{"formula": "monoclinic Nb12WO33", "case": "(100) in-plane biaxial strain of -1%", "xc": "GGA-PBEsol", "volume [Å³/atom]": 13.7}
{"formula": "TaWV2S8", "sg": "P3m1", "xc": "HSE06+D3(BJ)", "volume [Å³/atom]": 17.0}